DFT results

triclinic In4Ga3Te6Se [P-1], neutral interstitial In, 28-atom cell, μi = μi(pure element) by GGA-PBEsol => formation enthalpy 1.26 eV
tetragonal CaPt7Sb2P2 [I4/mmm], neutral antisite Sb on the Pt sublattice (6-fold site), 24-atom cell, μi = μi(pure element) by r²SCAN => formation enthalpy 2.20 eV
trigonal V10Si6C [P-31m], neutral vanadium-site vacancy (site 1 of 3), 34-atom cell, μi = μi(pure element) by LDA (remark: doubtful: it includes the strain energy of another functional's geometry) => formation enthalpy 2.44 eV
Sc3Cu2Ga9 [Immm], neutral Cu vacancy, 42-atom cell, from the pure elements by r2SCAN+rVV10 (remark: doubtful: it includes the strain energy of another functional's geometry) => formation enthalpy 0.53 eV
cubic MgIr2In [Fm-3m], neutral In-site vacancy, 32-atom cell, μi = μi(pure element) by r2SCAN+SOC (remark: doubtful) => formation enthalpy 4.31 eV
BaAg2Sn3 [P6/mmm], neutral Ba vacancy, 36-atom cell, from the pure elements by WC (remark: doubtful: it includes the strain energy of another functional's geometry) => formation enthalpy 3.26 eV
tetragonal CaYPd6 [P4/mmm], neutral Y-site vacancy, 32-atom cell, μi = μi(pure element) by SCAN+rVV10 (remark: doubtful: it includes the strain energy of another functional's geometry) => formation enthalpy 5.71 eV
monoclinic SrAuBiSe3 [P21/m], neutral Bi-site vacancy, 24-atom cell, μi = μi(pure element) by GGA-PBEsol => formation enthalpy 2.53 eV